- (0 1 0) ordered Ba0.25Sr0.75ZrO3 surface in Pm, No. 6, outermost layer Sr2O2, subsurface 2 O, from the bulk band edges: r²SCAN electron affinity 0.25 eV
- ordered Hf0.5Zr0.5O2 in Pc, No. 7, La_Zr-Mg_Hf complex, an ordered alloy: PBE0 (remark: the host may rearrange around La_Zr–Mg_Hf(+2); the host may rearrange around La_Zr–Mg_Hf(+1)) transition level above valence band (+2/+1) 0.83 eV